monoclinic HfZrO4 (HZO) (#7), Pt-on-Hf substitution (Pt_Hf), μ_tot(q = -1) = 1 μB, μ_tot(q = -2) = 0 μB, q = -1 in a metastable atomic configuration; HISS (remark: such values missed their lab check); relaxation energy (charge -1, from the geometry of charge -2) 1.16 eV; Huang Rhys factor (charge -1, from the geometry of charge -2) 31; effective phonon energy (charge -1, along the -1/-2 configuration coordinate) 32 meV; relaxation energy (charge -2, from the geometry of charge -1) 1.39 eV; Huang Rhys factor (charge -2, from the geometry of charge -1) 38; effective phonon energy (charge -2, along the -1/-2 configuration coordinate) 32 meV
Ge (germanium), Cr at an interstitial site (Cr_i), most stable configuration of each charge state; DD-r2SCAN; isotropic principal value of the elastic dipole (positive if it expands the crystal) (charge +1, Fermi level at the valence band top) 6.2 eV
cubic TiN (titanium nitride) (#225), V_Ti–Cl complex, Cl coordination: 6 N + 4 Ti, vacancy E_f included, Cl ref.: HCl with H2 evolved, Ti ref.: pure element; r2SCAN+rVV10 on rescaled r2SCAN geometries (remark: not checked against measurements); solution energy (without zero-point energy) 9.77 eV; solution energy (with zero-point energy from r2SCAN) 9.78 eV
an interstitial H2 molecule in amorphous Ga-Zn oxide (Ga:Zn = 1:2), mean over sites beside voids; HSE06 (remark: a learned potential made the glass; not checked against measurements); lowest single-hop barrier (charge 0, from H2 to one H on metal and a hydroxyl) 0.46 eV; lowest single-hop barrier (charge 0, H2 moves to another place) 0.87 eV
Σ5 (001) twist grain boundary in CsCl-type RuAl; r2SCAN (remark: not checked against measurements; a lower structure may exist); work of separation to the crystal's plain, relaxed faces 3.93 J/m²
Al(CH3)ClI* dissociation to Al(CH3)Cl* + I* on the Al3Sc(111) surface exposing both Al and Sc; optB88-vdW//rev-vdW-DF2 (remark: the same calculation in rev-vdW-DF2 missed its lab check); activation barrier from the adsorbed reactant 0.08 eV; energy of the transition state relative to the gas-phase reactant -2.03 eV
Br⁻ production by DEA to gas-phase MoO2Br2 with MoO2Br as the neutral fragment; ωB97M-V//ωB97X-D3(BJ) (remark: not checked against measurements); thermochemical threshold energy at 0 K 0.16 eV
gaseous TaF(OH)⁺, triplet, cation of: fluoro(hydroxo)tantalum; ωB97X-D3(BJ); zero-point energy 0.408 eV
the aqueous cleavage of the Si-O bond of Si(NH2)2(OH)-OSiH3 (a cluster model of silicon oxynitride) by HF with H3O⁺, 3 further explicit waters, etchant at 1 mol/L, its parts already together, associative path; PBE0-D3(BJ)/SMD//B3LYP-D4 (remark: this method missed its lab check); Gibbs energy of the reactant complex relative to the separated reactants (25 °C) -29.0 kJ/mol; Gibbs energy of the first transition state relative to the separated reactants (Si-F forms and 2 H transfers, 25 °C) -9.0 kJ/mol; Gibbs energy of the first intermediate relative to the separated reactants (adduct, 25 °C) -64.6 kJ/mol; Gibbs energy of the second transition state relative to the separated reactants (2 H transfers, 25 °C) -60.6 kJ/mol; Gibbs energy of the second intermediate relative to the separated reactants (adduct, 25 °C) -103.6 kJ/mol; Gibbs energy of the third transition state relative to the separated reactants (Si-O forms, 25 °C) -74.4 kJ/mol
wurtzite-structure AlN with 33.3% of its cation sites occupied by In, fully relaxed, one Al32In16N48 SQS, lowest unconstrained polarization switching pathway found for 48 f.u.; LDA (remark: not checked against measurements); switching barrier 98.7 meV per formula unit
hydrogenated amorphous silicon carbide (SiC:H) with 42% H (modelled as Si40C44H60), reaction Si-H + HF → Si-F + H2 of one molecule with one Si-H bond, at one 1.48 Å bond picked as typical, with the attacked Si bonded to 1 H and 3 C, and the leaving H to 1 Si; r2SCAN+rVV10 (remark: not checked against measurements; the glass is a bond-switching model); energy of the molecule beside the bond before it reacts (relative to the free gas and the empty glass) -0.37 eV
OH-terminated amorphous InGaZnO4 (6.9 OH nm⁻²), Cl atom (bonded to In; accepting an H bond from O; one of 2 alike) of intact adsorbed InCl3, surface concentration Γ = 0.86 nm⁻²; HSE06 ΔSCF on r2SCAN+rVV10 geometries (remark: not checked against measurements; one small patch, and a learned potential made the glass; the surface is metastable, as it has a lower form; partly dissociated, with a bond stretched by over 18%; a bond of the surface opens); core-level Cl 2p3/2 binding-energy shift (relative to Cl bonded to In in gaseous InCl3) -2.26 eV
a-InGaO (In:Ga = 1:5), In atom (neighbours O at 2.00, 2.04, 2.23, 2.28, 2.45 and 2.47 Å; nearest metal Ga at 3.30 Å; 5.88 Å from the defect) at an O vacancy holding one H (charge 0; as H on metal; the missing O was bonded to 3 Ga; nearest metals Ga at 1.8 Å, Ga at 1.9 Å, Ga at 2.2 Å, Ga at 3.3 Å and In at 3.9 Å); HSE06 on r2SCAN geometries (remark: not checked against measurements; a learned potential made the glass; the structure isn't a minimum in HSE06; this method's Ga and In couplings were 30 to 70% too small in two measured radicals; the isotropic part lacks core polarization; this form is never the stable one in HSE06); isotropic ¹¹⁵In hyperfine coupling 76.7 MHz; principal ¹¹⁵In hyperfine value (smallest in size) 75.4 MHz; principal ¹¹⁵In hyperfine value (middle in size) 75.8 MHz; principal ¹¹⁵In hyperfine value (largest in size) 79.1 MHz
amorphous In-Ga oxide (In:Ga = 3:1), O atom (neighbours In at 2.06 Å (which has 6 O), In at 2.07 Å (6 O), In at 2.14 Å (4 O); 3.14 Å from the defect) at an O vacancy holding one H (charge 0; as H on metal; the missing O was bonded to 2 In and 1 Ga; nearest metals In at 2.0 Å, In at 2.1 Å, In at 3.4 Å, In at 3.5 Å and In at 3.7 Å); LAK on r2SCAN geometries (remark: not checked against measurements; a learned potential made the glass; this form is never the stable one in HSE06); isotropic ¹⁷O hyperfine coupling -61.1 MHz; principal ¹⁷O hyperfine value (smallest in size) -46.6 MHz; principal ¹⁷O hyperfine value (middle in size) -47.0 MHz; principal ¹⁷O hyperfine value (largest in size) -89.8 MHz
(0001)-oriented β-Si3N4 with 6.0 NH2 and 6.0 NH surface species per nm², band of the C-C stretch of CH bonded to two C and Hf (mixed with the bend of CH bonded to two C and Hf; C-C stretch of CH3 bonded to C; the 3rd highest in wavenumber of 3 such; one mode per cell) at the reacting site after the step N-H* + Hf(MeCp)2Me(OMe) → N-Hf(MeCp)2(OMe)* + CH4, 1.5 nm² supercell; PBEsol (remark: the product may have lower forms); mean length of the stretching bonds 1.418 Å
P21/c HfO2 with 12.5% of the cations replaced by Lu and 12.5% by Ta, fully relaxed, single Hf24Lu4Ta4O64 SQS; PBEsol; mean static permittivity (at fixed strain) 19.1; lowest principal static permittivity (at fixed strain) 15.5; middle principal static permittivity (at fixed strain) 19.7; highest principal static permittivity (at fixed strain) 22.0
an O vacancy near the interface of SiO2 on GaN(1-100), 4.3 Å into the amorphous SiO2 from interface 2, at a site bonded to 2 Si; TASK (remark: one site in one model; not converged with the cell's size; the same calculation in HSE06 missed its lab check); effective correlation energy U (charge +1) -0.46 eV
Cl-covered Si(001)-2×1, with one P atom just under the site, reaction H2(g) + Cl* → H* + HCl(g) (exchange with a surface group; the two bonds swap partners) at a surface Si atom, 2.36 nm² cell; HSE06-D3(BJ)//r2SCAN+rVV10 (remark: not checked against measurements; its electronic state is in doubt); adsorption energy before reaction (negative if bound) -0.05 eV; reaction energy (from the separated reactants to the separated products) 0.76 eV; reaction energy (from the separated reactants to the adsorbed products, before desorption) 0.56 eV; desorption energy of the gaseous product 0.20 eV
electron-impact fragmentation of WF4Cl2 gas into the cation WF3Cl2⁺ and the atomic anion F⁻; ωB97M-V//ωB97X-D3(BJ) (remark: not checked against measurements); thermochemical threshold energy at 0 K 9.80 eV
In2O3(111) (bixbyite, clean surface), surface In atom (bonded to 5 O, and to O of the adsorbate; 1.3 Å below the adsorbate-free surface's top heavy atom; one of 2 alike) beside the adsorbed product of the step MoO2Cl2 → MoO2Cl* + Cl*, surface concentration Γ = 0.56 nm⁻²; PBEsol ΔSCF on r2SCAN+rVV10 geometries (remark: its lab check passed, but had no case like this; its calibration, in a metal, may not carry over; the product may have lower forms); core-level In 3d5/2 binding energy (from the vacuum level of the adsorbate-free surface, calibrated to one measured line) 449.38 eV
V_O near the SiO2/Si0.75Ge0.25(001) interface, Si0.75Ge0.25 strained to Si, 2.0 Å into the amorphous SiO2 from interface 1, total charge 0, reaction: Si-Si + H2O → Si-OH + H-Si; r2SCAN+rVV10 (remark: one path at one site in one model; not checked against measurements); forward barrier 1.09 eV; reverse barrier 2.17 eV; reaction energy (final less initial state) -1.08 eV
gas-phase reaction SnMe3(O2CH) → SnHMe3 + CO2; r2SCAN-D4//PBE0-D3(BJ) (remark: not checked against measurements); reaction enthalpy at 298 K 50.2 kJ/mol
amorphous In-Ga-Zn-O (In:Ga:Zn = 5:1:3), O atom (bonded to 3 In and 1 Zn at 2.01 to 2.32 Å), defect-free, melt-quenched sample 2; LAK on r2SCAN geometries (remark: such values missed their lab check; a learned potential made the glass); quadrupole coupling C_Q of ¹⁷O -1.18 MHz
atomic O adsorbed on Si-terminated MnP-type RhSi(011) (axes b < a < c); rev-vdW-DF2 (remark: this method missed its lab check); formation energy (against H2O(g) and H2(g)) 0.15 eV
a vacancy of O at the 180° domain wall on (100) in tetragonal BaTiO3, with a and b clamped to SrTiO3, charge +2, defect at (0.5, 0.5, 0) of the non-polar parent's cell, one defect per 65 Å² of wall, wall moving held flat; HSE06 on r2SCAN+rVV10 geometries (remark: not checked against measurements; the defect partly reverses its neighbours; uncorrected for its images' field, which can attract the wall; may not be converged with the cell's length); barrier for the wall to step through the defect (easier direction) 0.214 eV; barrier for the wall to step through the defect (harder direction) 0.214 eV; highest overall climb for the wall to pass the defect (easier direction) 0.448 eV; highest overall climb for the wall to pass the defect (harder direction) 0.449 eV
Si(NCO)4 adsorbate on a hydroxylated α-Al2O3(0001) surface with a bridging OH coverage of 15.3 per nm², undissociated, 0.73 molecules/nm²; RPBE-D3//r2SCAN+rVV10 (remark: not checked against measurements); adsorption energy (negative if bound) -0.94 eV
gaseous SbOF2⁺, triplet, cation of: difluorooxoantimony; ωB97X-D3(BJ) (remark: a ground state's spin is unsure); zero-point energy 0.131 eV
bare Mo(110), reaction Mo(MeCp)(CO)2(NO) → Mo(MeCp)(CO)2(NO)* (between the inhibitors; Mo(MeCp)(CO)2(NO) = dicarbonyl(methylcyclopentadienyl)(nitrosyl)molybdenum) at a full inhibitor layer of (dimethylamino)trimethylsilane (bound by SiMe3(NMe2) → SiC5H14N* + ½ H2; 2.0 per nm²), 1.54 nm² cell, gas at 10 Pa; transition-state theory on optB88-vdW//r2SCAN+rVV10 (remark: not checked against measurements; from a constrained structure, not a true saddle; the inhibitors move aside, over an unknown barrier; the top may be a constrained point on the way into the layer; with estimated vibrations); log10 of the net rate per site in s⁻¹, ignoring competing reactions (150 °C) 0.1; log10 of the net rate per site in s⁻¹, ignoring competing reactions (250 °C) -0.3; log10 of the net rate per site in s⁻¹, ignoring competing reactions (350 °C) -0.5
titanium-doped tetragonal-phase Hf0.5Zr0.5O2 (P42/nmc), doping level 6.25% of cation sites, film constrained in plane to the (111) net of the polar phase, biaxially strained by -1%, own lowest-energy orientation, alloy modeled by one Hf15Zr15Ti2O64 SQS; r2SCAN (remark: the same calculation in r2SCAN+rVV10 missed its lab check; the tetragonal cell is distorted, and is tetragonal only on average); energy relative to the polar Pca21 film 26.2 meV per formula unit
bare W(110), ordered monolayer of the thiol C12H26S (R-SH → RS* + ½ H2, R = dodecyl), 3.54 molecules per nm², 1 per cell; rev-vdW-DF2 (remark: this kind of calculation missed its lab check; such tilts were far too large); tilt of the tails from the surface normal 50 degrees
gas-phase electron-impact dissociative ionization CaF2 + e⁻ → F⁺ + CaF + 2e⁻; PBE0-D3(BJ)//ωB97X-D3(BJ) (remark: not checked against measurements); thermochemical threshold energy at 0 K 23.25 eV
Si28B6P4O75 model of BPSG with three B and two P for every 14 Si, reaction Si-O + H2 → Si-H + H-O of one molecule with one Si-O bond, for cleavage of one 1.61 Å bond selected for a low transition-state energy, where the attacked Si has 4 O neighbors and the departing O has 2 Si neighbors, with an Si–O–Si angle of 149°; PBE0-D3(BJ) on r2SCAN+rVV10 geometries (remark: the same calculation in r2SCAN+rVV10 missed its lab check on reaction energies; the glass is a bond-switching model); reaction energy (from the free gas and the empty glass, negative if favourable) 0.75 eV